Calculated properties

crystal; system; method; remark; C_Q(¹⁷O) [MHz]
InGaZnO4 in the amorphous state; "O atom (bonded to 1 In and 2 Ga; 3.45 Å from the defect) at an O vacancy (charge 0; the missing O was bonded to 3 In and 1 Zn; nearest metals Zn at 1.6 Å, In at 2.0 Å, In at 2.3 Å, In at 2.5 Å and Zn at 3.0 Å)"; LAK on r2SCAN geometries; "such values missed their lab check; a learned potential made the glass"; 4.16